* reconstructed bare monoclinic HfO₂(001) with 2.8 nm⁻² of O sites then each taken by 2 Cl, recoil ejection of Cl from the surface, individual trajectory of chlorine recoiling perpendicularly outward from 2.26 Å below the slab's highest atom, initial kinetic energy 7.568 eV, 3 Cl–Hf bonds to the surface, 0 K, 1.06 nm² cell: r2SCAN molecular dynamics vertical rise Δz of Cl at 8.37 fs 0.53 Å, vertical rise Δz of Cl at 17.2 fs 1.07 Å, vertical rise Δz of Cl at 25.15 fs 1.52 Å, vertical rise Δz of Cl at 35.73 fs 2.05 Å, vertical rise Δz of Cl at 47.66 fs 2.58 Å, vertical rise Δz of Cl at 58.66 fs 3.02 Å
* Cl/Ge(100) at a coverage of 12.5 nm⁻² (substrate initially bare with p(2×2) buckled dimers), recoil ejection of Cl from the surface, T = 0 K, cell area A = 1.28 nm², E_recoil = 4.793 eV, outward and ⊥ surface, outermost Cl bound to 1 surface Ge, single trajectory: r2SCAN molecular dynamics vertical rise Δz of Cl at 10.25 fs 0.51 Å, vertical rise Δz of Cl at 22.34 fs 1.04 Å, vertical rise Δz of Cl at 36.59 fs 1.56 Å, vertical rise Δz of Cl at 53.71 fs 2.06 Å, vertical rise Δz of Cl at 73.73 fs 2.54 Å, vertical rise Δz of Cl at 100.05 fs 3.08 Å